{"formula": "Nb2TiC2", "sg": "Immm", "xc": "r2SCAN+SOC", "enthalpy of formation [eV atom⁻¹]": -0.7}
{"formula": "CaTiN2", "sg": "P4/nmm", "xc": "PET-MAD-S 1.6 (machine-learned potential)", "enthalpy of formation [eV atom⁻¹]": -1.7}
{"formula": "AgNiTi4", "sg": "P4/mmm", "xc": "r2SCAN meta-GGA", "enthalpy of formation [eV atom⁻¹]": -0.2}
{"formula": "AlInPAs", "sg": "Cc", "xc": "TM", "enthalpy of formation [eV atom⁻¹]": -0.3}
{"formula": "Ga2Fe", "sg": "Pmmm", "xc": "DFT (PBEsol)", "enthalpy of formation [eV atom⁻¹]": -0.2}
{"formula": "CdZn2S2Se", "sg": "Imm2", "xc": "DFT (PBEsol)", "enthalpy of formation [eV atom⁻¹]": -0.7}
{"formula": "AlIn2As2Sb", "sg": "Cm", "xc": "PET-OMat-S (machine-learned potential)", "enthalpy of formation [eV atom⁻¹]": -0.2}
{"formula": "GaInZn2Ag4", "sg": "Cmmm", "xc": "SCAN", "remark": "doubtful: it includes the strain energy of another functional's geometry", "enthalpy of formation [eV atom⁻¹]": 0.0}
{"formula": "ZnSrSbH", "sg": "P3m1", "xc": "DFT (PBEsol)", "enthalpy of formation [eV atom⁻¹]": -0.6}
{"formula": "Zr3La", "sg": "Pmm2", "xc": "HSE06 hybrid DFT", "remark": "doubtful: it includes the strain energy of another functional's geometry", "enthalpy of formation [eV atom⁻¹]": 0.2}
{"formula": "NiPtO3", "sg": "R-3", "xc": "r2SCAN meta-GGA", "enthalpy of formation [eV atom⁻¹]": -0.8}
{"formula": "Al2Pd", "sg": "Fm-3m", "xc": "PET-OMAD-S (machine-learned potential)", "enthalpy of formation [eV atom⁻¹]": -0.6}
{"formula": "Ba3InN3", "sg": "P63/m", "xc": "DFT (PBEsol)", "enthalpy of formation [eV atom⁻¹]": -0.4}
{"formula": "MoTa5CN5", "sg": "P3m1", "xc": "r2SCAN meta-GGA", "enthalpy of formation [eV atom⁻¹]": -1.0}
{"formula": "PbSnSr2O6", "sg": "Cm", "xc": "DFT (PBEsol)", "enthalpy of formation [eV atom⁻¹]": -2.0}
{"formula": "Al8CuRhW2", "sg": "P312", "xc": "HSE06 hybrid DFT", "remark": "doubtful: it includes the strain energy of another functional's geometry", "enthalpy of formation [eV atom⁻¹]": -0.2}